At the r²SCAN ΔSCF on r²SCAN+rVV10 geometries level, a surface Ru atom (bonded to 9 Ru, and to B and Cl of the adsorbate; 0.1 Å above the adsorbate-free surface's top heavy atom; one of 2 alike) beside reacted BCl3 (split into BCl2 (on Ru) and Cl (on Ru)) on bare (0001)-oriented ruthenium surface (θ = 0.99 nm⁻²) (remark: its lab check passed, but had no case like this; other products may be lower) shows a core-level Ru 3d5/2 binding energy (from the Fermi level, calibrated to one measured line) of 279.78 eV, a core-level Ru 3d5/2 binding-energy shift (relative to the substrate's own line) of -0.22 eV, an initial-state part of the Ru 3d5/2 shift (relative to the substrate's own line) of -0.20 eV and a final-state (screening) part of the Ru 3d5/2 shift (relative to the substrate's own line) of -0.02 eV.